Calculated properties

NiPS (Pca2₁, no. 29) / DFT (PBEsol) (remark: without LO-TO splitting) / top optical phonon 410 cm-1